Calculated properties

monoclinic Ga3In4P6As in Cm / PBEsol / hole eff. mass (directional harmonic avg.): 0.133 mₑ
orthorhombic Ti2N2O in Cmc2_1 / PBE / θD from the mean sound velocity: 428.5 K
TiSTe, sheet, +1% uniaxial strain along a shortest lattice vector / BLYP (remark: doubtful) / electron affinity χ: 4.65 eV
hexagonal Ca4CsAsO3 in P-6m2 / r2SCAN / computed E_gap: 1.83 eV